Simulation summary

According to LDA, Rb2Li2ThO4 [C2/m] has a calculated E_g of 3.43 eV.
As measured, BaO (Fm-3m) has a band gap of 4.2 eV (single crystal). At the PBEsol level, rock-salt BaO shows a calculated E_g of 1.85 eV.
At the HSE03 level, AuTa [Pmmn] shows a calculated E_g of 0.00 eV.
At the PBEsol level, ZnHg3S3Se [R3m] shows a calculated E_g of 0.00 eV.
According to HSE06+D3(BJ), Mo2WS5Te [P3m1] has a calculated E_g of 0.39 eV.
As measured, Zn2SiO4 (willemite, R-3) at ambient pressure has a band gap of 5.4 eV. At the LDA level, Zn2SiO4 [I-42m] (under an applied pressure of 12 GPa) shows a calculated E_g of 3.05 eV.
At the evGW0@r²SCAN level, ordered Al0.5In0.5O [I4mm] shows a calculated E_g of 4.03 eV.
At the HSE06 level, MnFr2I4Cl2 [I4/mmm] (remark: doubtful: the run may have ended in a false, metastable or unconverged electronic or spin state) shows a calculated E_g of 0.00 eV.
At the HSE06 level, ScAlTa2O8 [Cmmm] shows a calculated E_g of 3.94 eV.
At the HSE06 level, ZrTl2Br5I [I4mm] (cell parameters taken from Cs2ZrBr5I) shows a calculated E_g of 3.15 eV.
When unstrained TiMgO3 (geikielite, R-3) is measured, the band gap is 3.7 eV. At the GW (G₀W₀@r²SCAN) level, TiMgO3 [C2/m] (cell parameters taken from MgSiO3) shows a calculated E_g of 6.32 eV.
According to HSE06, ordered Cd0.25Zn0.75Se0.75Te0.25 [Cm] (uniaxially strained by +3% along [001], zero transverse strain) has a calculated E_g of 1.16 eV.